YZnRhGe2 (space group I-4m2), (100) surface, 8.0 Å film by HSE12s -> calculated band gap 0.00 eV
Mg2Ir5ZnB2 (space group P4/mbm, no. 127), substitutional Pd on the Ir site (14-fold site), 1 in 20 by PBEsol -> density of states within about 0.4 eV of the Fermi level 0.361 states/eV per atom
Mn2Rh6B (space group Fm-3m), (111) surface, 17.9 Å film by PBEsol -> net moment 0.80 μB/atom
AlB2 (space group P6/mmm, no. 191), substitutional Rh on the Al site, 1 in 18 by r2SCAN+SOC -> density of states within about 0.4 eV of the Fermi level 0.133 states/eV per atom
La5YNi4Au4 (space group P-1, no. 2) by PBEsol -> calculated band gap 0.00 eV
RbMgBi (space group P4/nmm), (100) surface, 9.9 Å film by LDA (remark: doubtful: it includes the strain energy of another functional's geometry) -> surface energy 0.45 J/m2
VHfNbC3 (11-20) surface (space group P3m1, no. 156), 9.4 Å film by HSE06 (remark: doubtful: it includes the strain energy of another functional's geometry) -> surface energy 3.37 J/m2
K2Pd2CoS4 (space group Fmmm, no. 69) by PBEsol -> net moment 0.11 μB/atom
La3Rh2CuIn3 (10-10) surface (space group P-62m, no. 189), 6.5 Å film by HSEsol (remark: doubtful: it includes the strain energy of another functional's geometry) -> surface energy 1.17 J/m2
Ta3Pd (space group Pm-3n) by WC (remark: doubtful: the average over energy may be far from the value at the Fermi level itself, and can even change the other way) -> density of states within about 0.4 eV of the Fermi level 1.008 states/eV per atom
MnFe (space group P-6m2, no. 187) by r2SCAN+rVV10 -> density of states within about 0.4 eV of the Fermi level 1.109 states/eV per atom
BaRhPd2Ga4 (space group R-3m), (11-20) surface, 4.2 Å film by HSE06 -> work function 3.69 eV
In3Ga4AlSb8 (space group Cm), neutral Al-on-In antisite (site 2 of 3), 48-atom cell by PBE0 -> calculated widest gap near the Fermi level 0.930 eV, calculated gap between filled and empty levels 0.930 eV
Sr2ZnSb2 (space group Cmc21, no. 36), substitutional Al on the Zn site, 1 in 6 by HSE06 -> calculated widest gap near the Fermi level 0.813 eV, calculated gap between filled and empty levels 0.000 eV
L21 TiMn2Al by PBEsol+DMFT -> largest lasting moment of a d shell in the paramagnet 1.607 μB, largest instantaneous moment of a d shell 2.469 μB, mass enhancement of the quasiparticles 3.197
Zr2Nb (1 0 0) surface (space group P4/nmm, no. 129), 8.3 Å film by optPBE-vdW (remark: doubtful: it includes the strain energy of another functional's geometry) -> surface energy 1.82 J/m2
Tl2SeI4 (space group I4/mmm), neutral Tl vacancy, 28-atom cell, from the pure elements by SevenNet-0 (machine-learned potential) -> defect formation energy 1.27 eV
YScPd2Ga2 (11-20) surface (space group P-3m1, no. 164), 8.8 Å film by r²SCAN -> surface energy 1.61 J/m2
Sc6PtBi2 (space group P31m, no. 157), neutral Bi self-interstitial, 27-atom cell, from the pure elements by HSE06 (remark: doubtful: it includes the strain energy of another functional's geometry) -> defect formation energy 1.08 eV
W2Mo3Se10 (space group Cm) by r2SCAN-L (remark: doubtful: it includes the strain energy of another functional's geometry) -> energy of formation -0.66 eV/atom
Rh2Pt (1 0 0) surface (space group I4/mmm, no. 139), 9.5 Å film by rev-vdW-DF2 (remark: doubtful: it includes the strain energy of another functional's geometry) -> surface energy 2.71 J/m2
ordered In0.375Ga0.125Al0.5Sb (space group Pm, no. 6), neutral interstitial O, 32-atom cell by r2SCAN+D3(BJ) -> calculated widest gap near the Fermi level 0.750 eV, calculated gap between filled and empty levels 0.750 eV
In2Al2Ga2Te5Se (space group Cm, no. 8) by PET-OMAD-S+D3(BJ) (machine-learned potential) -> shear modulus (Hill average) 17.71 GPa, Young's modulus (Hill average) 44.53 GPa, highest zone-centre vibration of the computed cell 345.0 cm⁻¹, energy of mixing from In2Ga4Te5Se and In2Al4Te5Se in the Cm structure 3.240 meV/atom, Poisson's ratio (Hill average) 0.257
NiIn3 (space group P42/mnm), (100) surface, 6.8 Å film by vdW-DF-cx (remark: doubtful: it includes the strain energy of another functional's geometry) -> surface energy 0.97 J/m2
ScAuZnIn (space group F-43m), (110) surface, 7.0 Å film by PBEsol -> work function 4.25 eV
Ti3V2C5, (010) film, about 8 Å thick, with Cr for the outermost Ti by HSE06 -> density of states within about 0.2 eV of the Fermi level 0.219 states/eV per atom, spin polarisation near the Fermi level 34.09 %
ScMo2Al2In2 (space group Imm2) by LDA -> energy of formation -0.16 eV/atom
PdAuSn6Sb2 (space group C2, no. 5) by HSE06 (remark: doubtful: it includes the strain energy of another functional's geometry) -> energy of formation -0.10 eV/atom
ordered Mg0.2Cd0.8Se (1 0 0) surface (space group I-4, no. 82), 19.1 Å film by PBEsol -> ionization energy 5.60 eV
Ba2TiSnO6 (space group Fm-3m, no. 225), substitutional Al on the Sn site, 1 in 4 by PBEsol (remark: doubtful) -> net spin moment of the cell 0.313 μB, largest spin moment on one atom 0.026 μB
MgLaSc2Pd4 (space group R-3m), (11-20) surface, 4.6 Å film by r2SCAN+D3(BJ)-ATM -> work function 3.11 eV
MgAgInSe3 (space group Cm, no. 8) by PET-OMat-S (machine-learned potential) -> volume 28.3 Å³/atom